Computed values

Calculations on HfV3CN3 in Amm2 (on the lattice of HfNb3CN3) with HISS (remark: doubtful: the run may have ended in a false, metastable or unconverged electronic or spin state) yield a density of states within about 0.2 eV of the Fermi level of 0.193 states/eV per atom. Calculations on manganese aluminum in Pm-3m (-1% biaxial strain in the (111) plane) with SevenNet-l3i5 (machine-learned potential) yield a volume of 12.6 Å³/atom.